polar orthorhombic (Pca21) HfO2 with Ce on 6.25% of the cation sites, (001) film at 0% biaxial strain, one quasi-random Hf30Ce2O64 cell, uniform polarization reversal with the polar and spacer layers swapping roles; LDA (remark: the same calculation in r2SCAN+rVV10 missed its lab check; real films switch at far lower fields); intrinsic coercive field from the path's steepest slope (forward): 15.9 MV/cm; intrinsic coercive field from the path's steepest slope (backward): 15.9 MV/cm
Gd-doped wurtzite AlN with Gd on 16.7% of cation sites, no applied stress, one quasirandom Al$_{40}$Gd$_{8}$N$_{48}$ supercell, single-domain homogeneous reversal by way of the h-BN-type structure; PBEsol (remark: the same calculation in r2SCAN+rVV10 missed its lab check; real films switch at far lower fields); intrinsic coercive field from the path's steepest slope (forward): 28.6 MV/cm; intrinsic coercive field from the path's steepest slope (backward): 27.7 MV/cm
polar orthorhombic (Pca21) Hf0.5Zr0.5O2 with Al on 3.12% of the cation sites and Ta on 3.12% of the cation sites, stress-free, one quasi-random Hf15Zr15AlTaO64 cell, uniform polarization reversal with the polar and spacer layers swapping roles; r2SCAN+rVV10 (remark: this method missed its lab check; another path to the same state is lower; real films switch at far lower fields); intrinsic coercive field from the path's steepest slope (forward): 12.9 MV/cm; intrinsic coercive field from the path's steepest slope (backward): 13.3 MV/cm
charge-compensated Y/Ce co-doped polar orthorhombic ZrO$_{2}$ (Pca2_1) with Y on 6.25% and Ce on 3.12% of cation sites and vacancies on 1.56% of O sites, zero pressure, single Zr$_{29}$Y$_{2}$CeO$_{63}$ SQS realization, uniform (no nucleation or domain walls) switching through the tetragonal phase; r2SCAN+rVV10 (remark: this method missed its lab check; real films switch at far lower fields); intrinsic coercive field from the path's steepest slope (forward): 7.3 MV/cm; intrinsic coercive field from the path's steepest slope (backward): 5.0 MV/cm
polar orthorhombic (Pca21) ZrO2 with Si on 6.25% of the cation sites, with the dopants filling adjacent cation planes in turn, normal to the polar phase's c axis, stress-free, Zr30Si2O64 cell, uniform polarization reversal with the polar and spacer layers swapping roles; r2SCAN+rVV10 (remark: this method missed its lab check; real films switch at far lower fields); intrinsic coercive field from the path's steepest slope (forward): 4.0 MV/cm; intrinsic coercive field from the path's steepest slope (backward): 11.1 MV/cm
HfO$_{2}$ in space group Pca2₁ (No. 29), (101) film, 0% biaxial strain, homogeneous switching via Pbcm with O crossing the cation planes; r2SCAN (remark: the same calculation in r2SCAN+rVV10 missed its lab check; real films switch at far lower fields); intrinsic coercive field from the path's steepest slope (forward): 18.7 MV/cm; intrinsic coercive field from the path's steepest slope (backward): 18.7 MV/cm
polar orthorhombic (Pca21) ZrO2 with Sr on 3.12% of the cation sites and compensating vacancies on 1.56% of the O sites, (001) film at +2% biaxial strain, one quasi-random Zr31SrO63 cell, uniform polarization reversal through the tetragonal structure; r2SCAN+rVV10 (remark: this method missed its lab check; the tetragonal structure is no minimum here, so the path may pass by others; real films switch at far lower fields); intrinsic coercive field from the path's steepest slope (forward): 7.1 MV/cm; intrinsic coercive field from the path's steepest slope (backward): 3.7 MV/cm
polar orthorhombic (Pca21) HfO2 with Ba on 3.12% of the cation sites and compensating vacancies on 1.56% of the O sites, (001) film at +1% biaxial strain, one quasi-random Hf31BaO63 cell, uniform polarization reversal with the polar and spacer layers swapping roles; r2SCAN+rVV10 (remark: this method missed its lab check; real films switch at far lower fields); intrinsic coercive field from the path's steepest slope (forward): 16.6 MV/cm; intrinsic coercive field from the path's steepest slope (backward): 9.9 MV/cm
polar orthorhombic (Pca21) Hf$_{0.5}$Zr$_{0.5}$O$_{2}$ with Ca on 3.12% of the cation sites and compensating vacancies on 1.56% of the O sites, (001)-oriented film at +1% epitaxial strain, biaxial, one Zr$_{16}$Hf$_{15}$CaO$_{63}$ special quasirandom structure, uniform switching through the t-phase; r2SCAN+rVV10 (remark: this method missed its lab check; the tetragonal structure is no minimum here, so the path may pass by others; real films switch at far lower fields); intrinsic coercive field from the path's steepest slope (forward): 10.7 MV/cm; intrinsic coercive field from the path's steepest slope (backward): 8.8 MV/cm
polar o-HfO$_{2}$ with 6.25% of the cations replaced by Si, (111)-oriented film at 0% epitaxial strain, biaxial, one Hf$_{30}$Si$_{2}$O$_{64}$ special quasirandom structure, uniform switching through the t-phase; LDA (remark: the same calculation in r2SCAN+rVV10 missed its lab check; the tetragonal structure is distorted; real films switch at far lower fields); intrinsic coercive field from the path's steepest slope (forward): 13.1 MV/cm; intrinsic coercive field from the path's steepest slope (backward): 14.9 MV/cm
polar orthorhombic (Pca21) HfO2 with Zr on 75% of the cation sites, with the dopants filling adjacent cation planes in turn, normal to the polar phase's b axis, stress-free, Zr24Hf8O64 cell, uniform polarization reversal with the polar and spacer layers swapping roles; r2SCAN+rVV10 (remark: this method missed its lab check; another path to the same state is lower; real films switch at far lower fields); intrinsic coercive field from the path's steepest slope (forward): 17.4 MV/cm; intrinsic coercive field from the path's steepest slope (backward): 17.3 MV/cm
charge-compensated Y/Ge co-doped polar orthorhombic Hf$_{0.5}$Zr$_{0.5}$O$_{2}$ (Pca2_1) with Y on 6.25% and Ge on 3.12% of cation sites and vacancies on 1.56% of O sites, unstressed, one Zr$_{15}$Hf$_{14}$Y$_{2}$GeO$_{63}$ SQS, uniform polarization inversion, SA-type oxygen displacement across the cation planes, Pbcm structure on the path; LDA (remark: the same calculation in r2SCAN+rVV10 missed its lab check; real films switch at far lower fields); intrinsic coercive field from the path's steepest slope (forward): 19.7 MV/cm; intrinsic coercive field from the path's steepest slope (backward): 18.7 MV/cm
polar orthorhombic (Pca21) HfO$_{2}$ with Ca on 3.12% of the cation sites and compensating vacancies on 1.56% of the O sites, (111)-oriented film at +1% epitaxial strain, biaxial, one Hf$_{31}$CaO$_{63}$ special quasirandom structure, uniform switching through the t-phase; r2SCAN (remark: the same calculation in r2SCAN+rVV10 missed its lab check; the tetragonal structure is no minimum here, so the path may pass by others; real films switch at far lower fields); intrinsic coercive field from the path's steepest slope (forward): 14.6 MV/cm; intrinsic coercive field from the path's steepest slope (backward): 11.1 MV/cm
wz-AlN containing compensating V$_{cation}$ (2.08% of cation sites) and V_N (2.08% of N sites), zero stress, Al$_{47}$N$_{47}$ supercell, homogeneous polarization switching via the layered hexagonal phase; r2SCAN+rVV10 (remark: this method missed its lab check; real films switch at far lower fields); intrinsic coercive field from the path's steepest slope (forward): 27.9 MV/cm; intrinsic coercive field from the path's steepest slope (backward): 27.9 MV/cm
ferroelectric HfO$_{2}$ (space group Pca2_1) doped with aluminum at 12.5% of the cation sites in clusters of neighboring atoms and compensated by vacancies at 3.12% of the oxygen sites, stress-free Hf$_{28}$Al$_{4}$O$_{62}$ supercell, uniform ferroelectric switching through the tetragonal phase; r2SCAN+rVV10 (remark: this method missed its lab check; the tetragonal structure is distorted; real films switch at far lower fields); intrinsic coercive field from the path's steepest slope (forward): 30.9 MV/cm; intrinsic coercive field from the path's steepest slope (backward): 23.6 MV/cm
polar orthorhombic (Pca21) ZrO$_{2}$ with Ga on 12.5% of the cation sites and compensating vacancies on 3.12% of the O sites, unstressed, one Zr$_{28}$Ga$_{4}$O$_{62}$ SQS, uniform polarization inversion, SA-type oxygen displacement across the cation planes, Pbcm structure on the path; r2SCAN+rVV10 (remark: this method missed its lab check; the polar phase is strongly distorted; includes an atom's hop to another site; real films switch at far lower fields); intrinsic coercive field from the path's steepest slope (forward): 16.0 MV/cm; intrinsic coercive field from the path's steepest slope (backward): 12.9 MV/cm
Lu-doped wurtzite AlN with Lu on 33.3% of cation sites, film orientation (0001), biaxial strain 0%, one Al$_{32}$Lu$_{16}$N$_{48}$ SQS, switching path: uniform, via layered hexagonal; r2SCAN (remark: the same calculation in r2SCAN+rVV10 missed its lab check; real films switch at far lower fields); intrinsic coercive field from the path's steepest slope (forward): 28.1 MV/cm; intrinsic coercive field from the path's steepest slope (backward): 28.2 MV/cm
polar orthorhombic Hf$_{0.5}$Zr$_{0.5}$O$_{2}$ containing Ge on 6.25% of cation sites and uncompensated V_O on 3.12% of O sites, σ = 0, one Hf$_{15}$Zr$_{15}$Ge$_{2}$O$_{62}$ SQS supercell, coherent polarization reversal with polar/spacer layer exchange; r2SCAN+rVV10 (remark: this method missed its lab check; real films switch at far lower fields); intrinsic coercive field from the path's steepest slope (forward): 11.4 MV/cm; intrinsic coercive field from the path's steepest slope (backward): 6.4 MV/cm
wurtzite AlN with Lu on 8.33% of the cation sites, (0001) film at -2% biaxial strain, one quasi-random Al44Lu4N48 cell, uniform polarization reversal through the layered hexagonal structure; PBEsol (remark: the same calculation in r2SCAN+rVV10 missed its lab check; real films switch at far lower fields); intrinsic coercive field from the path's steepest slope (forward): 41.3 MV/cm; intrinsic coercive field from the path's steepest slope (backward): 41.3 MV/cm
wurtzite Al0.83Sc0.17N with Y on 4.17% of the cation sites, stress-free, one quasi-random Al38Sc8Y2N48 cell, uniform polarization reversal through the layered hexagonal structure; r2SCAN (remark: the same calculation in r2SCAN+rVV10 missed its lab check; real films switch at far lower fields); intrinsic coercive field from the path's steepest slope (forward): 22.6 MV/cm; intrinsic coercive field from the path's steepest slope (backward): 22.5 MV/cm
polar o-HfO$_{2}$ with 3.12% of the cations replaced by Ce, σ = 0, one Hf$_{31}$CeO$_{64}$ SQS supercell, coherent polarization reversal with polar/spacer layer exchange; r2SCAN (remark: the same calculation in r2SCAN+rVV10 missed its lab check; another path to the same state is lower; real films switch at far lower fields); intrinsic coercive field from the path's steepest slope (forward): 16.8 MV/cm; intrinsic coercive field from the path's steepest slope (backward): 16.8 MV/cm
polar o-Hf$_{0.5}$Zr$_{0.5}$O$_{2}$ with 6.25% of the cations replaced by Ce, (001)-oriented film at 0% epitaxial strain, biaxial, one Hf$_{15}$Zr$_{15}$Ce$_{2}$O$_{64}$ special quasirandom structure, uniform switching through the t-phase; LDA (remark: the same calculation in r2SCAN+rVV10 missed its lab check; real films switch at far lower fields); intrinsic coercive field from the path's steepest slope (forward): 11.5 MV/cm; intrinsic coercive field from the path's steepest slope (backward): 11.0 MV/cm
polar orthorhombic HfO$_{2}$ (space group Pca2_1) with 6.25% of the cations replaced by Y and 3.12% of the anions replaced by F, zero pressure, single Hf$_{30}$Y$_{2}$O$_{62}$F$_{2}$ SQS realization, uniform (no nucleation or domain walls) switching through the tetragonal phase; r2SCAN (remark: the same calculation in r2SCAN+rVV10 missed its lab check; the tetragonal structure is distorted; real films switch at far lower fields); intrinsic coercive field from the path's steepest slope (forward): 17.6 MV/cm; intrinsic coercive field from the path's steepest slope (backward): 15.9 MV/cm
w-Al$_{0.75}$Sc$_{0.25}$N with Zn at 12.5% of the metal sites and charge-balancing vacancies at 4.17% of the N sites, no applied stress, one quasirandom Al$_{30}$Sc$_{12}$Zn$_{6}$N$_{46}$ supercell, single-domain homogeneous reversal by way of the h-BN-type structure; r2SCAN+rVV10 (remark: this method missed its lab check; real films switch at far lower fields); intrinsic coercive field from the path's steepest slope (forward): 12.9 MV/cm; intrinsic coercive field from the path's steepest slope (backward): 12.2 MV/cm